ordered Sn₀.₅Si₀.₅O₂ (space group Pnc2) by rigid-ion Morse (force field) -> mean atomic volume 10.5 A^3/atom
Y₂ScSi₆ (space group P6/mmm) by HSE (remark: without LO-TO splitting) -> highest optical phonon frequency at Γ 465 cm⁻¹
γ-TiAl (space group P4/mmm) by GGA-PBEsol -> DOS within ~0.2 eV of EF 1.280 states/eV per atom, average Fermi velocity 2.790 10⁵ m/s
ordered Ba₀.₂₅Sr₀.₇₅CaSb (space group Amm2) by GGA-PBEsol -> GH 24.23 GPa, VRH-averaged elastic modulus E 58.73 GPa, maximum zone-centre phonon frequency ω_max of the modelled cell 227.3 cm⁻¹, mixing energy relative to SrCaSb and BaCaSb in the I4/mmm structure 4.249 meV/atom, Poisson's ratio (Voigt–Reuss–Hill average) 0.212, polycrystalline longitudinal elastic wave velocity vl 3.945 km s⁻¹
KTlS₃ (space group Cmc2₁) by DFT-LDA (remark: doubtful) -> one-third of the trace of the high-frequency dielectric tensor 7.224, isotropically averaged refractive index n(λ → ∞) 2.688
Y₃PS₂ (space group P3̄m1) by HSE -> mean atomic volume 21.5 A^3/atom
MgCdInBi (space group Pmmm) by r²SCAN (remark: without LO-TO splitting) -> highest optical phonon frequency at Γ 169 cm⁻¹
YTiBr₂Cl₄ (space group P1) by r2SCAN+D3(BJ)-ATM -> E_f -2.20 eV/atom